Within scalar-relativistic CCSD(T), an isolated neutral Na–S atom pair (state: lowest found, energy reference: free atoms) (remark: not checked against measurements) is found to have a V(r = 0.9 Å) of 62.90 eV, a V(r = 1 Å) of 41.57 eV, a V(r = 1.1 Å) of 28.45 eV, a V(r = 1.2 Å) of 19.93 eV, a V(r = 1.3 Å) of 14.00 eV and a V(r = 1.4 Å) of 9.573 eV.
The etch step *In + *OH + HBr(g) → *In-Br + H2O(g) (HBr turning OH into H2O, with its Br going to In; once the site has reacted with 1 HBr) on bare a-InGaZnO4 (lateral cell area of 1.16 nm²) was studied in rev-vdW-DF2//r²SCAN+rVV10 (remark: not checked against measurements; one patch of a glass that a learned potential made; other bonds change too; the reference surface relaxed to a lower form), where its reverse activation energy from the adsorbed products equals 1.24 eV and its overall activation energy with desorption included, taken as the largest climb from any state to a later one equals 1.18 eV.
Ta lattice sites left vacant at random in TaSi2 in No. 180 (concentration 10% on the tantalum sublattice, 3.2 per 100 sites overall) was studied in DFT-PBEsol, where its density equals 8.59 g/cc and its relative volume difference from the pristine crystal with the same number of sites (uncertain by 0.5 percentage points or more) equals -1.1 %.
A molybdenum-for-gallium substitution in GaN (q = +1, S = 2/2, n_def = 1×10²⁰ cm⁻³, without phonon–carrier scattering, orientational average) was studied in HSE06 (partly with r²SCAN force constants) + T-matrix and Boltzmann transport (remark: the same calculation in r2SCAN missed its lab check on dopants that give free carriers; the defect's scattering is probably a little low; leaves out scattering by the defect's spin or reorientation; from a small supercell, whose images affect the defect strongly), where its lattice thermal conductivity suppression (1 − κ_L/κ_L,0) at 300 K equals 40 % and its excess thermal resistivity at 300 K equals 2.8 m K/kW.
The etch step (*Si)SiF3 + HCl(g) → *SiH + SiClF3(g) (HCl breaking the last Si-Si back bond; once the site has reacted with 2 HF) on Si(111) with a full layer of H, one on each top Si atom (lateral cell area of 1.15 nm²) was studied in transition-state theory on rev-vdW-DF2//r²SCAN+rVV10 (remark: r2SCAN+rVV10 missed its lab check on barriers; a higher saddle may lie on the way; other bonds change too), where its log10 of the rate of passing over the activation barrier in s⁻¹ per available site, gas reactant at 1 Torr, 25 °C equals -21.0, its log10 of the rate of passing over the activation barrier in s⁻¹ per available site, gas reactant at 1 Torr, 250 °C equals -10.6, its log10 of the rate of passing over the activation barrier in s⁻¹ per available site, gas reactant at 1 Torr, 600 °C equals -4.9, its common logarithm of the elementary-step rate constant in s⁻¹ at 25 °C, referenced to the adsorbed state equals -14.6 and its common logarithm of the elementary-step rate constant in s⁻¹ at 250 °C, referenced to the adsorbed state equals -3.1.
the gas-phase reaction V(NCO)4 → V(NCO)3 + NCO was studied in ωB97M(2)//PBE0-D3(BJ) (remark: not checked against measurements), where its enthalpy of bond dissociation at 298 K equals 336.3 kJ mol⁻¹.
rutile TiO2 with 2 Y for Ti and 1 Mo for Ti in 8 formula units (lowest arrangement found, stress-free, space group Imm2, the ideal rutile cell's axes a ≤ b, single domain at 0 K and fixed strain) was studied in r²SCAN+rVV10 with PBEsol's Born charges and ε∞ (remark: this method missed its lab check; the cell is polar, so this may be a frozen ferroelectric's response; undoped rutile TiO2 comes out much too soft), where its large-signal ε_r (E ∥ b, ±1 MV/cm) equals 40.3, its P_ind along b (E = 1 MV/cm, stiffer sense) equals 3.45 μC/cm2, its b-axis energy storage density (ESD) at 1 MV/cm in the stiffer sense equals 1.70 J/cm³, its induced dipole moment per unit volume at 1 MV/cm along the dielectrically softer sense of b equals 3.50 μC/cm2 and its W_st (1 MV/cm, E ∥ b, softer sense) equals 1.74 J/cm³.
Within DFT-r2SCAN, an O atom (bonded to 2 Ga and 1 Zn at 1.87 to 1.92 Å) in gallium zinc oxide (amorphous, 1 Ga per 1 Zn) (sample 2, generated by quenching, no defect introduced) (remark: such values missed their lab check; a learned potential made the glass) is found to have a ¹⁷O NMR quadrupolar coupling parameter C_Q of 4.42 MHz and an EFG asymmetry parameter η of 0.24.
An O atom (bonded to 2 In, 1 Ga and 1 Zn at 1.90 to 2.36 Å) in amorphous InGaZnO_x (In/Ga/Zn molar ratio 1/1/4) (sample 4, generated by quenching, no defect introduced) was studied in DFT-r2SCAN (remark: such values missed their lab check; a learned potential made the glass), where its ¹⁷O NMR quadrupolar coupling parameter C_Q equals -2.92 MHz and its EFG asymmetry parameter η equals 0.34.
Ge-doped anatase TiO2 (7 Ge replacing Ti per 8 f.u.) (SG P-42m, 1 SQS cell, unstressed, ideal-anatase axes a ≤ b) was studied in PBEsol on r²SCAN+rVV10 geometries (remark: not checked against measurements), where its average a-axis dynamical effective charge of oxygen equals -2.21 e, its mean Born effective charge Z*_bb of O equals -2.21 e and its mean O Born charge Z* parallel to the c axis equals -2.07 e.
Within LAK on r²SCAN geometries, an In atom (bonded to 5 O at 2.08 to 2.33 Å) in indium gallium oxide (amorphous, 2 In per 1 Ga) (sample 1, generated by quenching, no defect introduced) (remark: such values missed their lab check, which had only other elements; a learned potential made the glass) is found to have an indium-115 quadrupolar coupling C_Q of -217 MHz.
Within rev-vdW-DF2, BCl2(ads) on Rh(211) (remark: some starts fell apart, so it may be short-lived) is found to have a d(Cl_ads–Rh_surf), shortest of 2.52 Å, a d(B_ads–Rh_surf), shortest of 2.06 Å and a r_max(Cl–B), adsorbate-internal bonds of 2.01 Å.
HiPr-amd adsorbed on Si-terminated CoSi2(111) (HiPr-amd: N,N'-diisopropylacetamidine) was studied in rev-vdW-DF2, where its d(N_ads–Si_surf), shortest equals 1.92 Å, its longest carbon-carbon bond length in the adsorbate equals 1.53 Å and its r_max(C–N), adsorbate-internal bonds equals 1.50 Å.
Bis(ethylcyclopentadienyl)ruthenium adsorbed on a full inhibitor layer of acetylacetone (enol) (bound by Hacac → C5H7O2* + ½ H2; 2.7 per nm²) on W (110), bare (lateral cell area: 1.48 nm²) was studied in transition-state theory on r²SCAN+rVV10 (remark: not checked against measurements; with estimated vibrations), where its activation energy for molecular desorption from the Arrhenius equation at 250 °C equals 0.68 eV, its log10 of the attempt frequency for molecular desorption in s⁻¹ at 250 °C equals 18.2, its log10 of the molecular desorption rate constant in s⁻¹ at 150 °C equals 10.1, its log10 of the molecular desorption rate constant in s⁻¹ at 250 °C equals 11.7 and its log10 of the molecular desorption rate constant in s⁻¹ at 350 °C equals 12.7.
The reaction O-H* + CCTBA → O-Co2(CO)6(C6H10·H)* (CCTBA = dicobalt hexacarbonyl tert-butylacetylene) on amorphous SiO2 with 4.1 OH/nm² (lateral cell area: 1.45 nm²) was studied in HSE06-D3(BJ)//r²SCAN+rVV10 (remark: r2SCAN+rVV10 missed its lab check on barriers; one patch of a glass that a learned potential made; the reference surface relaxed to a lower form; the slab has a lower form), where its transition-state energy relative to the separated reactants equals 0.16 eV.
Within DFT-HSE06, an iron-for-titanium substitution in anatase (TiO2) (charge 0, spin 2, about D2d symmetry, nucleus: O with 1 Fe at 1.83 Å and 2 Ti at 2.01 Å, 1.83 Å from the atom with the most spin, mean of 2 alike) is found to have a smallest-magnitude principal value of the ¹⁷O hyperfine tensor of -5.35 MHz, a principal component of A(¹⁷O) with the second-largest magnitude of 5.98 MHz, a ¹⁷O principal hyperfine coupling constant (largest in magnitude) of -15.0 MHz and a core correction A_1c to the ¹⁷O Fermi-contact hyperfine coupling of -0.05 MHz.
Within DFT-r2SCAN, a titanium-for-hafnium substitution in ordered Hf0.5Zr0.5O2 in No. 7 (ordered phase of the alloy, minimum-energy defect configuration at each q) (remark: the supercell may bias an open shell's anisotropy; not checked against measurements) is found to have a minimum eigenvalue of the elastic dipole tensor P(q = -2), electron chemical potential at the VBM (positive for a defect that expands the host) of -0.8 eV, a second-largest principal value of the elastic dipole tensor P_ij at q = -2 with the Fermi level at the valence band edge (positive sign for expansion) of 6.4 eV and a P_1 in the -2 charge state for E_F = E_v (elastic dipole principal values ordered P_1 ≥ P_2 ≥ P_3, positive for dilatation of the crystal) of 8.0 eV.
*RuF5 + *Al → *RuF4 + *AlF on Ru(0001) was studied in harmonic transition-state theory on optB88-vdW//rev-vdW-DF2 (remark: the same calculation in rev-vdW-DF2 missed its lab check on barriers; further bonds break past the saddle), where its log10 of the forward rate constant in s⁻¹ at 200 °C, per site at unit coverages equals 11.8, its log10 of the forward rate constant in s⁻¹ at 300 °C, per site at unit coverages equals 12.0, its log10 of the forward rate constant in s⁻¹ at 400 °C, per site at unit coverages equals 12.1 and its log10 of the backward rate constant in site⁻¹ s⁻¹ at 300 °C and unit coverages equals -7.5.
Si lattice sites left vacant at random in RuSi in No. 221 (concentration 24% on the silicon sublattice, 11.8 per 100 sites overall) was studied in r²SCAN on PBEsol geometries, where its approximate relative contribution of silicon to the PDOS at E_F equals 1 % and its approximate relative contribution of ruthenium to the PDOS at E_F equals 99 %.
Within B2GP-PLYP-D3(BJ)//ωB97X-D3(BJ), the fragmentation of gaseous NbO(OH)3 into NbO(OH)2 and OH⁻ upon electron capture (remark: not checked against measurements) is found to have a 0 K thermochemical limit for the reaction of 3.40 eV.
aqueous-phase scission of the indium–nitrogen bond in In(OH)2(H2O)-NHIn(OH)2(H2O) (a molecular model for InN) by H3PO4 (3 additional explicit waters, etchant concentration 1 mol/L, via initial coordination of the entering group to the metal) was studied in ωB97M-V/C-PCM//B3LYP-D4 (remark: this method missed its lab check; the metal has fewer neighbors than in many solids, so may react far more easily than its film; the metal may hold too few waters; ωB97M-V's barriers on metals are below measured ones; forms with a further bridge, which can be much lower, were left out), where its Gibbs energy of activation at 25 °C taken as the largest increase from the reactants or any preceding minimum equals 82.9 kJ mol⁻¹ and its log10 of the Eyring rate constant per bond (s⁻¹) at 25 °C and 1 M etchant equals -1.7.
The reaction Mg* + 2 Cl* + CH4(g) → Mg vacancy + MgCl(CH3)(g) + HCl(g) at a top Mg atom (originally bonded to 5 Cl) on MgCl2(10-14) slab (lateral cell area of 1.56 nm²) was studied in rev-vdW-DF2//r²SCAN+rVV10 (remark: r2SCAN+rVV10 missed its lab check on which materials etch), where its overall reaction energy, normalized per atom removed equals 5.16 eV.
the gas-phase reaction Ni(Me-amd)2 → NiH(Me-amd) + CH3NC(CH3)NCH2 (Me-amd: N,N'-dimethylacetamidinate) was studied in ωB97M-V//PBE0-D3(BJ) (remark: not checked against measurements; unsure, as CCSD(T) disagrees; a ground state's spin is unsure), where its ΔH_298K of reaction equals 261.7 kJ mol⁻¹.
Within RPBE, the Hf vacancy on Si-terminated C49 HfSi2(021) (ideal bulk-truncated surface) (remark: not checked against measurements; its lowest form is Si vacancy plus Hf vacancy plus Si adatom; a lower form of the defect may exist; another, rearranged cut of this plane is lower; this ideal face wouldn't be stable in equilibrium) is found to have an E_form^eff (T = 300 °C, vs. bulk crystal at exact stoichiometry) of 0.96 eV.
Sc-doped InGaZnO4 (R3m, 25% of Zn sites substituted, 3.1×10²¹ cm⁻³) (ordered uncharged dopants in a crystal with separate gallium and zinc layers, r2SCAN-optimized lattice of the undoped material, spin-orbit effects ignored) was studied in LAK on r²SCAN geometries (remark: not checked against measurements), where its Fermi level position above the conduction band edge of the undoped host in the rigid-band approximation (RBA) at the same electron count equals 1.952 eV and its DOS(E_F) of the pristine host under equivalent rigid-band electron doping equals 3.4e+21 per eV per cm³.
Within DFT-r2SCAN, a Ga atom (bonded to 4 O; 3.36 Å from the defect) at an O vacancy holding one H (charge +1; as H on metal; the missing O was bonded to 2 In and 2 Ga; nearest metals In at 2.0 Å, Ga at 2.3 Å, In at 2.3 Å, Ga at 2.4 Å and In at 2.9 Å) in amorphous InGaZnO_x (In/Ga/Zn molar ratio 3/2/1) (remark: not checked against measurements; a learned potential made the glass; without the cell's charged background, about 0.2 eV higher per unit of positive charge; with the core hole its sign may differ) is found to have an initial-state Ga 1s core-level binding energy shift relative to the Ga average in the defect-free film of 0.16 eV and an initial-state ΔBE(Ga 1s) vs. the same atom without the defect of 0.10 eV.
Within RPBE-D3//r²SCAN+rVV10, TiF4 on hydroxylated monoclinic HfO2(-111) with 2.3 terminal and 2.3 bridging OH per nm² (non-dissociative adsorption, θ = 0.76 nm⁻²) (remark: not checked against measurements; distant slab atoms move, so it may depend on the cell's size) is found to have a ΔE_ads (negative means binding) of -1.84 eV.
the gas-phase reaction WO2(OiPr)2 → WO2(OiPr) + OiPr was studied in r²SCAN-D4//PBE0-D3(BJ) (remark: not checked against measurements), where its enthalpy of bond dissociation at 298 K equals 447.3 kJ mol⁻¹.
Within HSE06 + transition-state theory with r²SCAN prefactors, H interstitial in amorphous In-Ga-Zn-O (In:Ga:Zn = 1:1:2) (S2 (162-atom structural model)) (remark: a learned potential made the glass; the activation energy is too high, to judge by measurements) is found to have an effective activation energy of defect diffusion, charge state +1, 100 to 400 °C of 1.02 eV and a base-10 logarithm of the diffusivity prefactor D_0 in cm²/s in the +1 charge state, 100–400 °C of -2.8.
The reaction N-H* + PH3 → N-PH2* + H2 on a-Si3N4 with 4.3 NH2/nm² and 4.3 NH/nm² (lateral cell area: 1.16 nm²) was studied in r²SCAN+rVV10 (remark: its edge-sharing tetrahedra may be unusually reactive; one patch of a glass that a learned potential made; the slab has a lower form), where its P–N bond length of the newly formed bond in the product equals 1.71 Å.
an isolated neutral C–Te atom pair (lowest electronic state found, unrestricted calculation) was studied in scalar-relativistic ωB97M-V (remark: unlike r2SCAN's), where its net number of unpaired spins at a separation of 1 Å equals 0.00.
beta′-AgZn (r2SCAN-optimized geometry) was studied in r²SCAN with spin–orbit coupling, where its product of bulk resistivity and electron mean free path, ρ₀λ, for constant mean free path equals 8.17 ×10⁻¹⁶ Ω m².